First-principles data

When Mg incorporated on the B sublattice in hexagonal boron nitride (at the measured lattice, charge 0, spin 1/2, about C1 symmetry, nucleus: B with 3 N at 1.39 to 1.47 Å, 3.02 Å from the atom with the most spin) is calculated with DFT-HSE06 (remark: in a test radical the isotropic part was over 25% off the all-electron value), the A(¹¹B) principal value (smallest in magnitude) is -3.83 MHz, the middle ¹¹B hyperfine tensor eigenvalue (ordered by magnitude) is -6.37 MHz, the boron-11 HFC principal value (largest in magnitude) is -8.09 MHz and the core polarisation term of the ¹¹B isotropic HFCC is 0.46 MHz.